First-principles data

A Ga atom (bonded to 4 O; 3.72 Å from the defect) at interstitial H (charge +1; as a hydroxyl; nearest metals Ga at 2.4 Å, In at 2.7 Å, Ga at 3.3 Å, Zn at 3.5 Å and Ga at 3.7 Å) in amorphous InGaZnO4 of low density (4.75 g/cm³) was studied in r2SCAN (remark: not checked against measurements; a learned potential made the glass; without the cell's charged background, about 0.2 eV higher per unit of positive charge; with the core hole its sign may differ), where its initial-state gallium 1s core-electron binding energy minus its mean value in the film without defects equals -0.68 eV and its change in the atom's initial-state Ga 1s binding energy on introducing the defect equals 0.01 eV.